DFT results

When a surface O atom (bonded to Si, and to Si of the adsorbate; 0.4 Å below the adsorbate-free surface's top heavy atom) beside the adsorbed product of the step O-SiCl3* + H2O → O-SiCl2(OH)* + HCl (earlier: SiCl4 binds at O-H and loses Cl as HCl) on amorphous SiO2 with 4.1 OH per nm² (coverage 0.69 per nm²) is calculated with HSE06 ΔSCF on r2SCAN+rVV10 geometries (remark: its lab check passed, but had no case like this; one small patch, and a learned potential made the glass; the surface is metastable, as it has a lower form; the product may have lower forms), the oxygen 1s ionisation energy referred to the adsorbate-free surface's vacuum level after calibration against a single measured line is 538.29 eV and the O 1s binding energy shift relative to the substrate peak is 0.12 eV.
When a surface O atom (bonded to 2 Hf, and to Zr of the adsorbate; 0.6 Å below the adsorbate-free surface's top heavy atom) beside the adsorbed product of the step O-H* + ZrCl4 → O-ZrCl3* + HCl on hydroxylated monoclinic HfO2(-111) surface (2.3 terminal OH/nm², 2.3 bridging OH/nm²) (surface coverage 0.76 nm⁻²) is calculated with PBEsol ΔSCF on r2SCAN+rVV10 geometries (remark: its lab check passed, but had no case like this; the product may have lower forms), the oxygen 1s ionisation energy referred to the adsorbate-free surface's vacuum level after calibration against a single measured line is 535.21 eV and the O 1s binding energy shift relative to the substrate peak is -0.14 eV.